According to DFT-HSE06, a neutral vacant zinc site (next to 2 Se and 2 Te) in Hg3Se2Te3Zn2 [Cm, no. 8] (30-atom cell, from the pure elements) (remark: doubtful: it includes the strain energy of another functional's geometry) has an E_f of 2.8 eV. At the rev-vdW-DF2 level, a neutral Sr vacancy (next to 5 Ga and 3 Ir) in Sr2IrGa2 [C2/m] (30-atom cell, from the pure elements) (remark: doubtful: it includes the strain energy of another functional's geometry) shows an E_f of 2.4 eV. At the r²SCAN+rVV10 level, FeHg3Se9Zn5 [P31m, no. 157] (middle pair) (remark: doubtful) shows a pair binding energy (negative = bound) of 0.102 eV. According to DFT-r2SCAN, a gold substitutional on magnesium (4-fold site) in Mg9Si5 [P63/m, no. 176] (1 in 18) has an electronic DOS in a window of about ±0.4 eV centered on the Fermi energy of 0.209 states/eV per atom. According to DFT-HSE06, a bismuth substitutional on niobium in niobium diboride [P-3m1, no. 164] (1 in 18) has a substitution energy of 8.9 eV. At the r²SCAN+rVV10 level, TiCo3 [P63/mmc] (remark: doubtful) shows a magnetization M of 0.7 μ_B/atom. At the r²SCAN-L level, a (100)-oriented surface of cesium tetrafluoroarsenate(III) [C2, no. 5] (11.4 Å film) shows an ionization potential (IP) of 6.7 eV. According to DFT (LDA), CaCdO4SnZn [Pm, no. 6] has a directionally averaged hole effective mass (harmonic mean) of 1.198 m_0. According to DFT-PBEsol, Ba substituting for Y (site 2 of 2) in CaY2ZrO6 [R3] (1 in 8) has a substitution energy of 4.7 eV. At the DFT-r2SCAN level, CoMn [Pm-3m, no. 221] shows an electronic DOS in a window of about ±0.4 eV centered on the Fermi energy of 0.759 states/eV per atom, a degree of spin polarisation around EF of 69.81 % and a largest single-site spin moment (m_max) of 3.092 Bohr magnetons. At the DFT-r2SCAN level, an arsenic substitutional on tungsten (5-fold site) in La2O9W2 [P-1, no. 2] (1 in 4) (remark: doubtful: two programs disagree under PBEsol) shows a substitution energy of 5.5 eV. According to DFT (LDA), a thin film exposing the (110) face of Rh8W (about 11 Å thick ({100} on the underlying cubic axes), with Co for the outermost Rh) has a work function Φ of 4.8 eV. According to DFT-r2SCAN, neutral gold on the copper site in AuCu2Zn [P4/mmm, no. 123] (32-atom cell, from the pure elements) has an E_f of 0.1 eV. According to DFT-r2SCAN, a phosphorus substitutional on fluorine in FPb3Sr5 [Fmmm, no. 69] (1 in 4) (remark: doubtful: a label or description may not fit the structure that was computed) has a ⟨d⟩ from the doped site to its 4 NNs of 2.883 Å. At the HSE12s level, a neutral vacant copper site (next to 12 Cu) in Cu7Zn [Fm-3m, no. 225] (32-atom cell) shows an electronic DOS in a window of about ±0.4 eV centered on the Fermi energy of 0.228 states/eV per atom. According to DFT (LDA), HgZnTe2 [I-42d] has an E_f of -0.3 eV per atom.